Simulation summary

| compound | symmetry | theory | E$_{f}$ [eV/atom] |
|---|---|---|---|
| YTiO2S | P4/mmm | PBE | -2.39 |
| NbNF | Pmn21 | r²SCAN | -1.90 |